RPBE on rescaled rev-vdW-DF2 geometries gives Nb in place of one Co atom 0.9 Å below the Co/Si-terminated CoSi(100) surface (remark: the same calculation in rev-vdW-DF2 missed its lab check on pure metals) an energy of the impurity at this site relative to the same kind of site 4.3 Å deep (negative means more stable here) of -1.53 eV. PBEsol on r2SCAN geometries predicts that F substituting for S at an intrinsic stacking fault (ISF) on (111) in ZnS (space group F-43m) (charge +1) (remark: not checked against measurements) has a dopant segregation energy at the site closest to the fault plane, taken from the side of the polar fault with the lower dopant energy, negative values meaning segregation is favored of -0.012 eV and a minimum segregation energy over sites near the planar fault, for the side of the polar fault on which the defect has the lower energy, negative if bound to the fault of -0.026 eV. RPBE on rescaled rev-vdW-DF2 geometries gives substitutional Ti at the Co site 1.9 Å below the Co/Si-terminated CoSi$_{2}$(110) surface (Ti relaxes off the site) (remark: the same calculation in rev-vdW-DF2 missed its lab check on pure metals; metastable, as the impurity lies lower away from the site; reference state: metastable, as the impurity lies lower away from the site) an energy of the impurity at this site relative to the same kind of site 3.8 Å deep (negative means more stable here) of -0.52 eV. PBEsol on r2SCAN geometries predicts that Co substituting for Nb at the (112) coherent twin boundary in Nb (space group Im-3m) (after sliding sideways from the ideal structure) (remark: not checked against measurements; this method finds another magnetic state) has a segregation energy at the site closest to the fault plane (negative = bound) of 0.037 eV and a segregation energy to the near-fault site favored by r2SCAN, though not by this method, with negative values indicating binding of 0.112 eV. r2SCAN gives a Ti vacancy at the (10-10) unstable stacking fault along the 1/3[-12-10] slip path in Ti (space group P6$_{3}$/mmc) (remark: not checked against measurements; the defect leaves one of the sites that were tried; this method probably overstates the magnetism) a segregation energy at the site closest to the fault plane (negative = bound) of -0.737 eV. r2SCAN+rVV10 on rescaled rev-vdW-DF2 geometries gives a single Pt-for-Al substitution in the terminating Al plane of NiAl(100) (remark: the same calculation in rev-vdW-DF2 missed its lab check on pure metals) an energy of the impurity at this site relative to the same kind of site 5.7 Å deep (negative means more stable here) of -1.64 eV. RPBE on r2SCAN geometries predicts that Sb_Pt at the unstable stacking fault along the 1/6[11-2] slip path on (111) in Pt (space group Fm-3m) (remark: not checked against measurements) has a segregation energy at the site closest to the fault plane (negative = bound) of -0.197 eV. RPBE on rescaled r2SCAN geometries (VASP) predicts that Au substituting for Ag at the (111) coherent twin boundary in Ag (space group Fm-3m) (remark: not checked against measurements) has a segregation energy at the site closest to the fault plane (negative = bound) of 0.002 eV and a segregation energy at the lowest-energy site near the fault (negative = bound) of 0.001 eV. rev-vdW-DF2 predicts that substitutional W at the Si site 2.6 Å below the Si/Ti-terminated Ti$_{5}$Si$_{3}$(0001) surface (remark: this method missed its lab check on pure metals; reference state: run without spin, though it may be magnetic) has an energy of the impurity at this site relative to the same kind of site 5.1 Å deep (negative means more stable here) of -0.35 eV. r2SCAN+rVV10 on rescaled rev-vdW-DF2 geometries gives a single Ga_Sc defect 2.6 Å beneath the Sc-terminated ScSi(010) surface (axes c < a < b) (remark: the same calculation in rev-vdW-DF2 missed its lab check on pure metals; run without spin, though it may be magnetic; reference state: run without spin, though it may be magnetic) an energy of the impurity at this site relative to the same kind of site 4.8 Å deep (negative means more stable here) of -0.06 eV. rev-vdW-DF2 gives Sc_Si in δ-Ni$_{2}$Si(100) (Ni termination, depth 0.6 Å) (axes b < a < c) (remark: this method missed its lab check on pure metals) an energy of the impurity at this site relative to the same kind of site 3.5 Å deep (negative means more stable here) of -0.17 eV. r2SCAN (VASP) gives interstitial Cu at the (5,3) triple Shockley stacking fault on the (0001) plane of SiC (space group P6$_{3}$mc) (4H polytype, Zhdanov numbers counted towards the Si face, charge +1) (remark: not checked against measurements; uncertain by about 0.01 eV from the potential step across the fault) a ΔE$_{seg}$, lowest-energy site close to the fault middle, measured from the energetically favoured side of the polar fault, negative when bound of 0.047 eV. RPBE on rescaled rev-vdW-DF2 geometries predicts that Cu in place of one N atom in the top plane of the TiN(100) surface (Cu relaxes off the site) (remark: the same calculation in rev-vdW-DF2 missed its lab check on pure metals; reference state: run without spin, though it may be magnetic) has an energy of the impurity at this site relative to the same kind of site 4.3 Å deep (negative means more stable here) of -2.80 eV. r2SCAN+rVV10 on rescaled rev-vdW-DF2 geometries gives a single H-for-Si substitution in the terminating Si plane of IrSi(011) (axes b < a < c, H sits at the side of the vacancy, whose formation is included) (remark: the same calculation in rev-vdW-DF2 missed its lab check on pure metals; reference state: a whole plane shifted sideways, so it may depend on the slab's size) an energy of the impurity at this site relative to the same kind of site 4.5 Å deep (negative means more stable here) of -1.14 eV.